{"formula": "β-Ga2O3", "sg": "C2/m", "case": "Ir on Ga's site, octahedral Ga site, neutral, 1e20 defects/cm³", "xc": "r²SCAN + T-matrix and Boltzmann transport", "remark": "this method missed its lab check; the longest shear waves are probably too slow", "average phonon-defect scattering rate at 1 THz due to the mass difference only [ns⁻¹]": 0.30}